Simulation summary

Crystal, Symmetry, Theory, Remark, Result
hexagonal ordered Sr0.4Ca0.6GaSi, P-6m2, DFT-r2SCAN, -, colour CIELAB (L*) 71; colour CIELAB (a*) -6; colour CIELAB (b*) 0.00; colour CIELAB (C*) 6
orthorhombic BaPtZn, Pnma, DFT-r2SCAN, -, field gradient Vzz (Ba) 1.55 ×10²¹ V/m²; field gradient's asymmetry (Ba) 0.42; quadrupole coupling size (Ba) 8.86 MHz; highest NQR line (Ba) 4.56 MHz; field gradient Vzz (Zn) 5.28 ×10²¹ V/m²; field gradient's asymmetry (Zn) 0.43
Ba2Ti7O16, R-3, r2SCAN shifted to the HSE06 gap, -, refractive index at long wavelengths 2.38; electronic permittivity 5.69; refractive index at 589 nm 2.49; birefringence at long wavelengths 0.113; birefringence at 589 nm 0.128; Abbe number 19
monoclinic Li4VTe3O12, P2, DFT-HSE06, -, computed band gap 2.35 eV
cubic Ba2RhNbO6, Fm-3m, DFT-HSE06, -, computed band gap 2.83 eV
CrIr3, Pm-3m, DFT-r2SCAN, -, mean Bader charge (Cr) 1.14 e; mean Bader charge (Ir) -0.38 e
tetragonal VFe4Pt5, P4/mmm, DFT-r2SCAN, -, largest spin moment within a sphere 3.28 μB
LiCaCoF6, C2/c, r2SCAN+U, elastically unstable, density 3.33 g/cm³
tetragonal CaPtAs, I4_1md, DFT-r2SCAN, -, interband ε2 (3 eV) 7.9; interband ε2 (5 eV) 5.7
trigonal Ba3BiHf2O9, P-3m1, DFT-r2SCAN, -, field gradient Vzz (Bi) -1.12 ×10²¹ V/m²; field gradient's asymmetry (Bi) 0.00; quadrupole coupling size (Bi) 11.4 MHz; highest NQR line (Bi) 1.90 MHz; field gradient Vzz (Hf) 1.01 ×10²¹ V/m²; field gradient's asymmetry (Hf) 0.00
orthorhombic rubidium barium phosphate (RbBaPO4), Pnma, DFT-r2SCAN, -, electron density of states mass 0.48 m_e; effective density of conduction states at 300 K 8.4e+18 per cm³; distance to the next conduction band 0.67 eV; hole mass 6.9 m_e; hole density of states mass 11 m_e; effective density of valence states at 300 K 8.6e+20 per cm³
monoclinic C14H11BrO2S, P2_1, r2SCAN+rVV10, -, shear modulus 5.5 GPa; Young's modulus 14.7 GPa; Poisson ratio 0.32; density 1.78 g/cm³; hydrostatic bulk modulus 12.9 GPa; universal anisotropy index 2.2